Calculated properties

With SG4, we obtain for the (10-10) surface of Hf3PtAl3Ge2 (P-62m) (11.7 Å film) a near-Fermi-level density of states (DOS, window half-width ≈ 0.2 eV) of 0.543 states/eV per atom.

With DFT-HSE06, we obtain for a trigonal AgPt₂Mg₆(101̄1) slab (#164) (14.4 Å film) a near-Fermi-level density of states (DOS, window half-width ≈ 0.2 eV) of 0.358 states/eV per atom.

With rev-vdW-DF2, we obtain for a hexagonal PtCaGe(101̄0) slab (#189) (12.1 Å film) a near-Fermi-level density of states (DOS, window half-width ≈ 0.2 eV) of 0.461 states/eV per atom.

With DFT-r2SCAN, we obtain for the (100) surface of FePd3 (I4/mmm) (3.8 Å film) a near-Fermi-level density of states (DOS, window half-width ≈ 0.2 eV) of 0.741 states/eV per atom, a spin polarisation near the Fermi level of -61.45 % and a maximum atom-resolved spin moment of 3.611 μB.

Calculations on tetragonal Al₅Ta₄ (#139) with r2SCAN-L yield a near-Fermi-level density of states (DOS, window half-width ≈ 0.2 eV) of 0.356 states/eV per atom.

With DFT-r2SCAN, we obtain for a (100) slab of Ni₄Pt₂Co₃ (about 11 Å thick (on the ordered crystal's own axes), with Fe for the outermost Ni) a near-Fermi-level density of states (DOS, window half-width ≈ 0.2 eV) of 0.773 states/eV per atom, a spin polarisation near the Fermi level of -66.88 % and a maximum atom-resolved spin moment of 3.370 μB.

Calculations on the (001) surface of Sr2IrN2 (I4/mmm) (18.6 Å film) with HSEsol yield a near-Fermi-level density of states (DOS, window half-width ≈ 0.2 eV) of 0.587 states/eV per atom.

Calculations on an orthorhombic Nb₂TaSi₆(001) slab (#21) (6.6 Å film) with DFT-PBEsol yield a near-Fermi-level density of states (DOS, window half-width ≈ 0.2 eV) of 0.854 states/eV per atom.

Calculations on a tetragonal In₄ZrSc₅(110) slab (#123) (7.0 Å film) with HSE12s yield a near-Fermi-level density of states (DOS, window half-width ≈ 0.2 eV) of 0.770 states/eV per atom.

Calculations on tetragonal Y₃Ge₂ (#127) with DFT-r2SCAN yield a near-Fermi-level density of states (DOS, window half-width ≈ 0.2 eV) of 0.810 states/eV per atom.

With optPBE-vdW, we obtain for a sheet of VTe3 (P21/m) (2 layers) a near-Fermi-level density of states (DOS, window half-width ≈ 0.2 eV) of 0.644 states/eV per atom, a spin polarisation near the Fermi level of 33.02 % and a maximum atom-resolved spin moment of 0.726 μB.

Calculations on an orthorhombic AgAu(001) slab (#51) (10.0 Å film) with vdW-DF-cx yield a near-Fermi-level density of states (DOS, window half-width ≈ 0.2 eV) of 0.286 states/eV per atom.

Calculations on a cubic ZnRhSc₂(110) slab (#225) (6.9 Å film) with DFT-HSE06 yield a near-Fermi-level density of states (DOS, window half-width ≈ 0.2 eV) of 0.553 states/eV per atom.

With DFT-HSE06, we obtain for a (101) film of Pd4Si (about 9 Å thick) a near-Fermi-level density of states (DOS, window half-width ≈ 0.2 eV) of 0.291 states/eV per atom.

With HISS, we obtain for a (100) film of TaWAu (about 8 Å thick, with Cu for the outermost Au) a near-Fermi-level density of states (DOS, window half-width ≈ 0.2 eV) of 0.514 states/eV per atom.

Calculations on a monoclinic MoZr₂HfC₄(010) slab (#12) (6.4 Å film) with DFT-PBEsol yield a near-Fermi-level density of states (DOS, window half-width ≈ 0.2 eV) of 0.376 states/eV per atom.

With DFT-r2SCAN, we obtain for the (110) surface of WCrFeAl (F-43m) (4.1 Å film) a near-Fermi-level density of states (DOS, window half-width ≈ 0.2 eV) of 0.669 states/eV per atom, a spin polarisation near the Fermi level of 13.45 % and a maximum atom-resolved spin moment of 2.865 μB.

Calculations on a (100) slab of Pd₈MnV₂ (about 13 Å thick (on the ordered crystal's own axes)) with DFT-PBEsol (remark: doubtful) yield a near-Fermi-level density of states (DOS, window half-width ≈ 0.2 eV) of 0.965 states/eV per atom, a spin polarisation near the Fermi level of 13.96 % and a maximum atom-resolved spin moment of 3.896 μB.

With r2SCAN+SOC, we obtain for trigonal AlMo₂ (#164) a near-Fermi-level density of states (DOS, window half-width ≈ 0.2 eV) of 0.469 states/eV per atom and an average vF of 6.273 10⁵ m/s.

With rev-vdW-DF2, we obtain for the (110) surface of HfZrAg (I4mm) (4.5 Å film) a near-Fermi-level density of states (DOS, window half-width ≈ 0.2 eV) of 1.470 states/eV per atom.

Calculations on the (10-10) surface of LuCuIn (P-62m) (18.9 Å film) with AM05 yield a near-Fermi-level density of states (DOS, window half-width ≈ 0.2 eV) of 0.550 states/eV per atom.

Calculations on an orthorhombic WV₂TiN₂(100) slab (#44) (3.9 Å film) with SCAN+rVV10 yield a near-Fermi-level density of states (DOS, window half-width ≈ 0.2 eV) of 0.555 states/eV per atom.

Calculations on a tetragonal RhCa₂N₂(001) slab (#139) (6.1 Å film) with DFT (LDA) yield a near-Fermi-level density of states (DOS, window half-width ≈ 0.2 eV) of 0.874 states/eV per atom.

Calculations on the (11-20) surface of 1T-PdSe2 (P-3m1) (3.8 Å film) with DFT-r2SCAN yield a near-Fermi-level density of states (DOS, window half-width ≈ 0.2 eV) of 0.440 states/eV per atom.